According to rVV10, a S<sub>O</sub> center (site 2 of 4) in Bi<sub>2</sub>O<sub>4</sub>Sr [C2/m, No. 12] (doped with 12.5% sulfur) has a lattice parameter along the a axis of 21.45 Å, a cell length b of 4.398 Å, a cell length c of 6.441 Å, a mean shortest interatomic distance from the doping site of 2.539 Å and a volume change per atom of 11.74 %. According to r²SCAN, a Sr<sub>Ba</sub> center in BaS<sub>3</sub>Te [Pnma, No. 62] (site fraction 1/8) has a lattice parameter along the a axis of 7.550 Å, a cell length b of 6.964 Å, a cell length c of 10.97 Å, an avg. dopant–NN distance (9 neighbors) of 3.361 Å and a volume change per atom of -0.841 %. According to r²SCAN, a B<sub>N</sub> center (site 2 of 3) in C<sub>3</sub>Hf<sub>5</sub>N<sub>3</sub>Ti [P3m1, No. 156] (site fraction 1/9) has a lattice parameter along the a axis of 3.225 Å, a cell length c of 15.76 Å, an avg. dopant–NN distance (6 neighbors) of 2.304 Å and a volume change per atom of 1.042 %. At the r²SCAN level, an O<sub>N</sub> center (site 2 of 8) in ordered In<sub>0.375</sub>Ga<sub>0.125</sub>Al<sub>0.5</sub>N [P3m1, No. 156] (site fraction 1/32) shows a lattice parameter along the a axis of 3.272 Å, a cell length c of 21.46 Å, an avg. dopant–NN distance (4 neighbors) of 2.112 Å and a volume change per atom of 0.271 %. At the GGA-PBEsol level, a Si<sub>Ga</sub> center (5-fold site) in Cu<sub>4</sub>Ga<sub>3</sub>La<sub>2</sub>Sn [C222, No. 21] (site fraction 1/9) shows a lattice parameter along the a axis of 6.011 Å, a cell length b of 6.018 Å, a cell length c of 10.19 Å, an avg. dopant–NN distance (5 neighbors) of 2.363 Å and a volume change per atom of -0.635 %. According to GGA-PBEsol, a Bi<sub>Sn</sub> center in Ag<sub>2</sub>FeS<sub>4</sub>Sn [Fmm2, No. 42] (site fraction 1/4) has a lattice parameter along the a axis of 7.882 Å, a cell length b of 7.795 Å, a cell length c of 11.51 Å, an avg. dopant–NN distance (4 neighbors) of 2.675 Å and a volume change per atom of 1.354 %. According to r²SCAN, a Re<sub>Mg</sub> center in wolframite-type magnesium molybdate [P2/c, No. 13] (site fraction 1/4) has a lattice parameter along the a axis of 4.656 Å, a cell length b of 5.658 Å, a cell length c of 4.991 Å, an avg. dopant–NN distance (6 neighbors) of 2.009 Å and a volume change per atom of 0.899 %. According to r²SCAN, CdO<sub>6</sub>Zn<sub>5</sub> [Cm, No. 8] has a lattice parameter along the a axis of 12.11 Å, a cell length b of 3.288 Å, a cell length c of 7.834 Å, a volumetric mass density of 5.890 g/cc, a nearest-neighbor distance averaged over all atoms of 1.986 Å and a β (conventional cell) of 104.6 degrees.